Computed values

ZrO2 (polar orthorhombic Pca2₁) doped with Sr on 3.12% of the cation sublattice and charge-balanced by vacancies on 1.56% of O sites, (111) film at -3% biaxial strain, one quasi-random Zr31SrO63 cell by HSE06 on r2SCAN+rVV10 geometries (remark: not checked against measurements) -> calculated E_g (counting any defect levels) 5.11 eV
SF6 adsorbed on a free monolayer of MoS2, coverage 0.72 per nm², intact by r2SCAN+rVV10 -> E_def,surf 0.00 eV, molecular deformation energy on adsorption 0.00 eV, interaction energy between the deformed adsorbate and the deformed surface -0.22 eV, E_c^nl contribution to E_ads -0.18 eV
W grown pseudomorphically on the clean (100) surface of cubic TaN by rev-vdW-DF2 (remark: the same calculation in r2SCAN+rVV10 missed its lab check on wetting; depends on the slab's thickness, as the crystal is unstable; a soft, vacancy-free slab, unlike the real crystal; the slab's layers can slide, which moves energies by 0.2 eV) -> energy cost per film atom of growing monolayer 1 from strain-free bulk metal (negative when wetting is favoured) 1.71 eV, energy per unit area to cover the bare substrate with one monolayer taken from the bulk metal 2.85 J/m^2, adsorption energy per atom of the first monolayer, free-atom reference (positive = exothermic) 7.02 eV
orthorhombic (Pca2_1) Hf0.5Zr0.5O2(001) ferroelectric capacitor with Ti-terminated TiN(111) electrodes at zero bias, 8 cation planes thick, ordered alloy, rock-salt TiN strained to fit the film, abrupt single-domain model, polarization counted from cubic fluorite, with 1/2 O added for each outermost cation at its top interface, polarized away from the top interface, planes counted from the interface that the polarization points away from by r2SCAN+rVV10 (remark: not checked against measurements; the film became distorted at an interface) -> polar cation–anion offset (out of plane, cation plane no. 7) 0.18 Å